With PBE+D3(BJ), we obtain for delafossite AlCuO2 in R-3m an average electron effective mass of 0.68 m_e.
Calculations on Cr7VN8 in P3m1 with optB88-vdW (remark: doubtful: it includes the strain energy of another functional's geometry) yield a ΔEf of -0.98 eV per atom.
Calculations on In6PAs5 in P3m1 (+2.4% biaxial strain in the (0001) plane) with DFT-LDA yield a volume per atom of 28.1 Å^3/atom.
Calculations on IrCo in R-3m (-1% biaxial strain in the (0001) plane) with GGA-PBEsol yield a N(E) within ~0.4 eV of EF of 1.273 states/eV per atom, a maximum spin magnetic moment on a single atom of 1.411 Bohr magnetons, an energy relative to the unstrained structure of 5.878 meV per atom and a mean biaxial stress (tension positive) of -7.621 GPa.
With PET-OMat-S (machine-learned potential), we obtain for Ti2PN in P4/mmm a GH of 92.51 GPa, a VRH Young's modulus of 237.3 GPa, an elastic stiffness coefficient c11 of 302.2 GPa, an elastic stiffness coefficient c12 of 151.3 GPa, an elastic stiffness coefficient c13 of 88.11 GPa and an elastic stiffness coefficient c33 of 376.4 GPa.
Calculations on AlGaO3 in Cm (uniaxial [010] strain of +2%, laterally clamped) with GGA-PBE yield an average nearest-neighbor distance ⟨dNN⟩ of 1.850 Å, a smallest first-neighbour distance of oxygen of 1.793 Å and a distance from O to its farthest first-shell neighbor of 2.103 Å.
Calculations on AlInO3 in C2/m with GGA-PBE yield an average electron effective mass of 0.29 m_e.
Calculations on SiSI2 in C2/m with optB86b-vdW yield a N(E) within ~0.2 eV of EF of 0.443 states/eV per atom.
Calculations on BrF3 in Cmc2_1 ((001) biaxial strain, ε = -0.5%) with MACE-MPA-0+D3(BJ) (machine-learned potential) yield an energy relative to the unstrained structure of 0.027 meV per atom and a mean biaxial stress (tension positive) of -0.047 GPa.
With GGA-PBE, we obtain for ScLuS3 in R-3c (remark: doubtful) an average electron effective mass of 0.86 m_e.
Calculations on NbTaLi2O6 in R3 ((11-20) biaxial strain, ε = +0.5%) with CHGNet 0.3.0 (machine-learned potential) yield a volume per atom of 11.1 Å^3/atom.
Calculations on Sn2ScKO6 in Amm2 (lattice parameters set to KScTi2O6 values) with r²SCAN yield an average electron effective mass of 0.31 m_e.